Calculated properties

Compound  Space group  Case  Theory  Result
Fe3Co6Ni2Pd4  Cm  -  MACE-MPA-0 (machine-learned potential)  volume 13 Å³ per atom
BaSc2S3  P-3m1  In substituting for Sc, 1 in 8  optB88-vdW  substitution energy 3.5 eV